DFT results

compound & symmetry & case & method & remark & result \\
\hline
Ba2Ni2Cu & R-3m & (0001) surface, ending in Ba over Ni & r2SCAN+rVV10 & - & E_vac − E_F 2.81 eV \\
Pt2IrTe6 & C2/m, #12 & - & r2SCAN+rVV10 & - & layer exfoliation energy 28.8 meV/Å²; layer exfoliation energy (ΔE_exf) 131 meV atom⁻¹; E_exf (lower-energy stacking) 38.8 meV/Å²; monolayer DOS at E_F 0.40 per eV per atom; single-layer work function Φ 5.06 eV \\
CuMg2O3 & C2/m, #12 & (001)-oriented surface, terminated by Mg over O, from the bulk band edges & HSE06 hybrid DFT & - & ionization potential 4.91 eV \\
MgZnTe2 & P-4m2, #115 & antisite tellurium on the zinc sublattice (TeZn) & r2SCAN+rVV10 with HSE06 band edges & further charges may be stable & (2+/1+) charge transition level above the VBM 0.24 eV; (2+/1+) charge transition level below the CBM 2.30 eV; (1+/0) charge transition level above the VBM 0.66 eV; donor ionization energy (1+/0) 1.88 eV; (0/2-) charge transition level above the VBM 1.55 eV; (0/2-) charge transition level below the CBM 0.99 eV \\
zinc-blende HgS & - & chlorine replacing sulfur (ClS) & HSE06 hybrid DFT & - & (1+/0) charge transition level above the VBM 0.39 eV; donor ionization energy (1+/0) 0.00 eV \\
4H-SiC & P63mc & Si on C's site next to interstitial C & HSE06 hybrid DFT & - & μ_spin(q = 0) 0 μ_B \\
fergusonite HoNbO4 & - & (110)-oriented surface, terminated by HoO over O & r2SCAN meta-GGA & - & Δz of surface O (positive away from the slab center) 0.16 angstrom; Δz of surface Ho (positive away from the slab center) -0.31 angstrom \\
Nb4SiTe4 & Pbam, #55 & (110)-oriented surface, terminated by Te over Te, Te, Te, Te and 2 Nb & r2SCAN+rVV10 & - & surface energy per unit area 0.16 J m-2 \\
TlNdS2 & R-3m, #166 & interstitial hydrogen atom (H_i) & HSE06 hybrid DFT & 4f levels left out & (1+/1-) charge transition level above the VBM 0.95 eV; (1+/1-) charge transition level below the CBM 1.20 eV \\
MgO & Fm-3m, #225 & boron replacing magnesium paired with sodium replacing magnesium (BMg–NaMg) & HSE06 hybrid DFT & - & E_b ((B_Mg–Na_Mg)^{1+} from B_Mg^{1+} + Na_Mg^{0}, energy released on pairing) 0.87 eV; E_b ((B_Mg–Na_Mg)^{0} from B_Mg^{1+} + Na_Mg^{1-}, energy released on pairing) 0.83 eV; E_b ((B_Mg–Na_Mg)^{1-} from B_Mg^{0} + Na_Mg^{1-}, energy released on pairing) 0.17 eV; E_b ((B_Mg–Na_Mg)^{2-} from B_Mg^{1-} + Na_Mg^{1-}, energy released on pairing) -0.04 eV \\
NdCoC2 & Cc, #9 & (001)-oriented surface, terminated by a half layer of Nd over Co & r2SCAN meta-GGA & - & E_vac − E_F 2.72 eV \\
As2Se2S & C2/m, #12 & germanium replacing arsenic (GeAs), 4i position, fractional coordinates 0.11, 0, 0.42 & r2SCAN+rVV10 with HSE06 band edges & - & acceptor ionization energy (0/1-) 0.00 eV; (0/1-) charge transition level below the CBM 1.11 eV \\
CrNb4S8 & P63/mmc, #194 & neutral sulfur vacancy (VS), under S-rich growth conditions, lattice site 4f (1/3, 2/3, 0.12) & r2SCAN meta-GGA & - & formation energy before relaxation 3.53 eV; change in net magnetic moment 0.1 μ_B \\
NaGeAsS4 & Cmcm, #63 & - & r2SCAN+rVV10 & - & calculated energy band gap 1.06 eV \\
Ca2Pt3O8 & R-3m & Y on Ca's site, in equilibrium with the phases into which the crystal would decompose & r2SCAN with HSE06 band edges & further charges may be stable & formation energy at the VBM for charge state +1 -0.40 eV; formation energy at the VBM for charge state 0 1.56 eV \\
GaAlO3 & R32, #155 & silicon replacing aluminum (SiAl), growth conditions giving the lowest defect formation energy & r2SCAN with HSE06 band edges & - & E_form (E_F at midgap) 0.35 eV \\
wurtzite AlN & - & tin–vacancy pair moving on the aluminum sublattice, doubly negative & RPA+ on HSE06's orbitals & this method missed its lab check & migration energy barrier E_m within the (0 0 1) plane 2.73 eV \\
La2Ni2Al & C2/c, #15 & (001)-oriented surface, terminated by a half layer of Al over La & r2SCAN meta-GGA & - & direction-averaged surface stress (tensile positive) 1.0 N/m \\
CdZnSe2 & R3m, #160 & cobalt replacing zinc (CoZn), growth conditions giving the lowest defect formation energy & r2SCAN+rVV10 with HSE06 band edges & - & E_form (E_F at midgap) 0.13 eV \\
Zn2SnO4 & Cmmm, #65 & oxygen vacancy (VO), 4j site at (0, 0.28, 0.5) & DD-RSH-CAM & further charges may be stable & (2+/0) charge transition level above the VBM 2.84 eV; (2+/0) charge transition level below the CBM 0.87 eV \\
MgHgZn2Se4 & I-42m & interstitial H, in the growth that favours it most & r2SCAN+rVV10 with HSE06 band edges & - & formation energy at the VBM for charge state +1 0.46 eV; formation energy at the VBM for charge state -1 3.69 eV \\
Sb2S3 & C2/m & Sn on Sb's site, site 4i at 0.25 0 0.68 & r2SCAN+rVV10 with HSE06 band edges & further charges may be stable & emission bandwidth at room temperature for electron capture by a center of charge 0 0.39 eV \\
TiSb2 & I4/mcm & dilute Ni solute & r2SCAN meta-GGA & it replaces Ti & solution energy E_sol at solute saturation 1.77 eV; solute relaxation volume -0.9 Å³ per solute atom \\
Ca2Sb2S5 & P21/c, #14 & praseodymium replacing calcium (PrCa), 4e Wyckoff site, (x, y, z) = (0.33, 0.23, 0.17) & r2SCAN+rVV10 with HSE06 band edges & further charges may be stable & 0–0 transition energy for hole capture starting from charge state 0 1.83 eV; lattice reorganization energy λ (h⁺ capture, initial q = 0) 0.99 eV; average phonon energy for hole capture in charge state 0 18 meV; lower-bound Huang-Rhys factor for capture of a hole by the defect with charge 0 56.5; classical NMP hole-capture barrier (initial charge state 0) 0.17 eV; photoluminescence peak energy for radiative recombination of a valence-band hole with the defect in charge state 0 0.83 eV \\
chalcopyrite CuGaSe2 & I-42d & Cu on Ga's site & DD-RSH-CAM & - & 0–0 transition energy for hole capture starting from charge state -2 1.58 eV; lattice reorganization energy λ (h⁺ capture, initial q = -2) 0.16 eV; average phonon energy for hole capture in charge state -2 24 meV; lower-bound Huang-Rhys factor for capture of a hole by the defect with charge -2 6.7; classical NMP hole-capture barrier (initial charge state -2) 3.12 eV; photoluminescence peak energy for radiative recombination of a valence-band hole with the defect in charge state -2 1.42 eV \\
NiPS3 & C2/m, #12 & - & r2SCAN+rVV10 & - & calculated monolayer bandgap E_g 1.69 eV; calculated minimum direct band gap of the monolayer 1.75 eV \\
ZnInAsTe & R3m, #160 & antisite indium on the zinc sublattice (InZn) & r2SCAN+rVV10 with HSE06 band edges & - & (1+/0) charge transition level above the VBM 1.01 eV; donor ionization energy (1+/0) 0.01 eV \\
K2LiGaF6 & Fm-3m, #225 & magnesium replacing lithium (MgLi), growth conditions giving the lowest defect formation energy & r2SCAN with HSE06 band edges & - & E_form (E_F at midgap) -1.02 eV \\
CrB-type ScSi & - & (001)-oriented surface, terminated by ScSi over ScSi & r2SCAN meta-GGA & - & E_vac − E_F 3.67 eV \\
HfAu3 & Pmmn, #59 & (010)-oriented surface, terminated by HfAu over 2 Au & r2SCAN meta-GGA & - & E_vac − E_F 3.80 eV \\
Mn3Cl7F & Cm & - & r2SCAN+U+rVV10 & - & layer exfoliation energy 12.5 meV/Å²; layer exfoliation energy (ΔE_exf) 48 meV atom⁻¹; work function difference ΔΦ between the two faces of the monolayer 0.19 eV; net moment μ_net of the free-standing layer 13 μB per formula unit \\
bixbyite In2O3 & Ia-3, #206 & aluminum replacing indium paired with carbon replacing oxygen (AlIn–CO) & HSE06 hybrid DFT & Al_In–C_O(+6) may not be converged & metastable (6+/5+) charge transition level above the VBM 1.78 eV; metastable (6+/5+) charge transition level below the CBM 0.82 eV \\